Calculated properties

Ti3NbFe2 (P4/mmm)
functional: r²SCAN
logarithmic derivative of the magnetic moment with respect to volume: 8.99
inverse volume compressibility: 121 GPa

rhombohedral RbTbO2 (#166)
functional: r²SCAN
mean net atomic charge of Rb from Bader analysis: 0.81 e
mean net atomic charge of Tb from Bader analysis: 2.12 e
mean net atomic charge of O from Bader analysis: -1.46 e

Ni2TaGa (P63/mmc)
functional: r²SCAN
DOS(EF) (with SOC): 0.59 per eV per atom

PuH2Cl6 (C2/c)
functional: r2SCAN+rVV10
calculated minimum direct band gap: 1.05 eV
calculated band gap in the presence of spin-orbit coupling: 1.00 eV

Nb3CrRu2 (Cmmm)
functional: r²SCAN
reflectance (λ = 450 nm): 58 %
reflectance (λ = 550 nm): 62 %
reflectance (λ = 633 nm): 63 %
reflectance (λ = 650 nm): 63 %

rhombohedral Cs3NaU3S8 (#166)
functional: r2SCAN+rVV10
mean net atomic charge of Cs from Bader analysis: 0.81 e
mean net atomic charge of Na from Bader analysis: 0.86 e
mean net atomic charge of U from Bader analysis: 2.11 e
mean net atomic charge of S from Bader analysis: -1.20 e

monoclinic C7H16B9N (#9)
functional: r2SCAN+rVV10
mean atomic volume: 8.6 Å^3/atom

orthorhombic LaAgAl2 (#63)
functional: r²SCAN
3p orbital population per Al atom (occupied states): 2.3
occupied Al 3p band center relative to the Fermi level: -2.21 eV

tetragonal TlHCl2 (#140)
functional: r2SCAN+rVV10 shifted to the HSE06 gap
photon energy hν at the 1 per micron onset of direct absorption: 4.07 eV
calculated offset of the absorption onset above the band gap: 0.59 eV
photon energy hν at the 10 per micron onset of direct absorption: 5.01 eV
coefficient of direct absorption for 589 nm light: 0.00 per μm
ideal solar conversion efficiency of a 0.5 micron thick PV cell without phonon-assisted absorption: 0.0 %

tetragonal AuSn3 (#139)
functional: r²SCAN
nearest-neighbour Au–Sn distance: 2.70 angstrom

trigonal Sr3LaAl8 (#156)
functional: r²SCAN
heat of formation: -0.32 eV/atom

tetragonal TaMoNi14 (#123)
functional: r²SCAN
heat of formation: -0.06 eV/atom

CaPd2Al4 (P42/mnm)
functional: r²SCAN
magnitude of the Pd quadrupole coupling constant: 65.4 MHz
highest-frequency Pd NQR line: 17.3 MHz
principal EFG component Vzz at the Al site: 1.74 ×10²¹ V/m²
η of the EFG at Al: 0.25
magnitude of the Al quadrupole coupling constant: 6.17 MHz
highest-frequency Al NQR line: 1.83 MHz

K2ZnPu3O12 (P-1)
functional: r2SCAN+U
nearest-neighbour Pu–O distance: 1.82 angstrom
nearest-neighbour Zn–O distance: 2.02 angstrom
nearest-neighbour K–O distance: 2.85 angstrom

BaPd2Zn3 (Cmcm)
functional: r²SCAN
interband ε2 at 0.5 eV: 85
interband ε2 at 0.75 eV: 56
interband ε2 at 1 eV: 35
interband ε2 at 1.25 eV: 26
interband ε2 at 1.5 eV: 22
interband ε2 at 2 eV: 16

tetragonal ZnGaAl6 (#123)
functional: r²SCAN
CIE L*: 95
CIE a*: -1
b* value: -1
chroma C*: 1

tetragonal Ca2Pd3CuSb4 (#115)
functional: r²SCAN
real dielectric function ε1(633 nm): -3.5
ε2 at 633 nm: 6.4

SnVSbO6 (P42nm)
functional: r2SCAN+U
magnitude of ms(V) with SOC: 1.53 Bohr magnetons

monoclinic CaBiO2F (#11)
functional: r²SCAN
6s orbital population per Bi atom (occupied states): 1.6
occupied Bi 6s band center relative to the valence band maximum: -8.46 eV
6p orbital population per Bi atom (occupied states): 1.5
occupied Bi 6p band center relative to the valence band maximum: -3.30 eV
2p orbital population per O atom (occupied states): 5.1
occupied O 2p band center relative to the valence band maximum: -2.08 eV

monoclinic SrMg2Si2 (#11)
functional: r²SCAN
first-neighbor distance r(Si–Si): 2.54 angstrom
nearest-neighbour Mg–Si distance: 2.64 angstrom
nearest-neighbour Sr–Si distance: 3.26 angstrom

orthorhombic Sr2MgN2 (#72)
functional: r²SCAN
principal EFG component Vzz at the Sr site: -12.2 ×10²¹ V/m²
η of the EFG at Sr: 0.38
magnitude of the Sr quadrupole coupling constant: 89.6 MHz
highest-frequency Sr NQR line: 14.8 MHz
principal EFG component Vzz at the Mg site: 1.21 ×10²¹ V/m²
η of the EFG at Mg: 0.77

tetragonal Y2In9Sn (#123)
functional: r²SCAN
principal EFG component Vzz at the Sn site: 8.33 ×10²¹ V/m²
η of the EFG at Sn: 0.00

orthorhombic La3Ni (#62)
functional: r²SCAN
ratio of absorption cross-section to particle volume for a small sphere suspended in water at wavelengths of 400 to 700 nm: 16 μm²/μm³
ratio of absorption cross-section to particle volume for a small sphere suspended in water at wavelengths of 700 to 1350 nm: 4.1 μm²/μm³

tetragonal V5Ga3 (#119)
functional: r²SCAN
nearest-neighbour V–Ga distance: 2.59 angstrom
first-neighbor distance r(V–V): 2.59 angstrom

orthorhombic ScCoGe3 (#65)
functional: r²SCAN
real dielectric function ε1(633 nm): 11
ε2 at 633 nm: 21

Co2HfSi (Fm-3m)
functional: r²SCAN
interband ε2 at 3 eV: 16
interband ε2 at 5 eV: 18

triclinic Ag3Zr2F14 (#2)
functional: HSE06
magnitude of the largest Ag magnetic moment within atomic spheres: 0.66 Bohr magnetons

CaV2(P2O7)2 (P-1)
functional: r2SCAN+U
ΔE_hull: 0.0 meV per atom
density: 3.21 g/cc

monoclinic CsAlPo2 (#15)
functional: r²SCAN
r2SCAN band gap without spin-orbit coupling: 1.98 eV

LiPuOTe (P4/nmm)
functional: HSE06
calculated band gap: 2.32 eV

cubic Mg2Rh6N (#225)
functional: r²SCAN
4d orbital population per Rh atom (occupied states): 8.3
occupied Rh 4d band center relative to the Fermi level: -2.64 eV
2p orbital population per N atom (occupied states): 3.9
occupied N 2p band center relative to the Fermi level: -7.24 eV

Rh4GeAs3 (Pm)
functional: r²SCAN
Fermi-level DOS projected onto Rh 4d orbitals (per eV per Rh atom): 0.50
Fermi-level DOS projected onto Ge 4s orbitals (per eV per Ge atom): 0.042
Fermi-level DOS projected onto Ge 4p orbitals (per eV per Ge atom): 0.14
Fermi-level DOS projected onto As 4s orbitals (per eV per As atom): 0.061
Fermi-level DOS projected onto As 4p orbitals (per eV per As atom): 0.23